DFT results

PBEsol gives BaSrTi2O6 [I4mm] (+1.2% biaxial strain in the (001) plane) a strain energy of 3.346 meV/atom and a mean in-plane stress σ∥ (positive = tensile) of 3.829 GPa.

PBE gives ordered Cs0.25K0.75Cl [Pm-3m, no. 221] (+1.6% biaxial strain in (001), no Poisson relaxation) a strain energy of 1.702 meV/atom and a mean in-plane stress σ∥ (positive = tensile) of 0.548 GPa.